## SrMgAg, (100) film, about 9 Å thick (on the ordered crystal's own axes)
SCAN+rVV10 results
N(E) within ~0.2 eV of E<sub>F</sub>: 0.538 states/eV per atom

## Ir<sub>3</sub>RhIn<sub>4</sub> (100) (I4/mmm), 6.9 Å thick layer
PBEsol results
N(E) within ~0.2 eV of E<sub>F</sub>: 0.620 states/eV per atom

## Ga<sub>6</sub>PAs<sub>2</sub>Sb<sub>3</sub> (Cm), neutral P on the Sb site (P<sub>Sb</sub>) (site 1 of 3), calculated in a cell of 36 atoms
HSE06 results
theoretical largest gap near E<sub>F</sub>: 0.740 eV
theoretical HOMO-LUMO gap: 0.740 eV

## Zr<sub>5</sub>FeZn<sub>4</sub> (P4/mmm)
WC results
N(E) within ~0.2 eV of E<sub>F</sub>: 0.468 states/eV per atom
spin polarisation near the Fermi level: 8.32 %
largest single-site spin moment (m<sub>max</sub>): 1.156 Bohr magnetons

## LaOH (R-3m), neutral Li interstitial, 24-atom cell, from the pure elements
PBEsol+D3 results
remark: doubtful: it includes the strain energy of another functional's geometry
formation enthalpy: 0.45 eV

## Y<sub>6</sub>Bi<sub>2</sub>Sb<sub>3</sub>Te (P-1), W atom occupying a Sb lattice site (W<sub>Sb</sub>) (site 1 of 2), sublattice concentration 1/9
HSE06 results
N(E) within ~0.4 eV of E<sub>F</sub>: 0.161 states/eV per atom

## Nb<sub>5</sub>Ru<sub>6</sub>Pd (010) (Immm), 10.1 Å thick layer
HSEsol results
remark: doubtful: it includes the strain energy of another functional's geometry
surface energy γ: 2.66 J/m2

## Cd<sub>3</sub>Zn<sub>2</sub>SeTe<sub>4</sub> (R3m)
PBEsol results
harmonic mean of the directional hole effective masses: 0.154 mₑ
Hill shear modulus: 17.50 GPa
Hill-averaged Young's modulus: 46.60 GPa
elastic stiffness coefficient c<sub>11</sub>: 72.55 GPa
elastic stiffness coefficient c<sub>12</sub>: 33.26 GPa

## HfTiI6 (P-31m)
rVV10 results
N(E) within ~0.4 eV of E<sub>F</sub>: 0.502 states/eV per atom
spin polarisation near the Fermi level: 60.24 %
largest single-site spin moment (m<sub>max</sub>): 0.774 Bohr magnetons

## Ta5Pd (P4/mmm)
TM results
N(E) within ~0.2 eV of E<sub>F</sub>: 0.981 states/eV per atom

## In<sub>2</sub>GaAl<sub>3</sub>Sb<sub>6</sub> (Pmm2), neutral vacant Al site (Va<sub>Al</sub>) (site 2 of 2), 48 atoms per supercell, pure elements as reference
HSE06 results
remark: doubtful: it includes the strain energy of another functional's geometry
formation enthalpy: 3.44 eV

## HfTa<sub>2</sub>WC<sub>4</sub> (Cm)
vdW-DF-cx results
volume per atom: 11.1 Å^3/atom